Calculated properties

We ran r2SCAN on Ti$_4$Fe$_7$CuSn$_2$Ge$_2$ [Cmm2, No. 35] and found that its volume is 14 Å³ per atom.